Simulation summary

wurtzite AlN [P63mc], Mn on Al's site, charge -1, spin 5/2, about C3v symmetry by DD-PBE0 on HSE06 geometries -> net spin on all the Al atoms 0.13 electrons, net spin on all the Mn atoms 4.52 electrons, net spin on all the N atoms 0.35 electrons